| Crystal | Space group | Case | Method | Electron work function [eV] |
|---|---|---|---|---|
| (101)-oriented Al1 In1 Rh4 Sc2 surface | P4/mmm | top layer Rh, then 2 Sc | r²SCAN | 3.6 |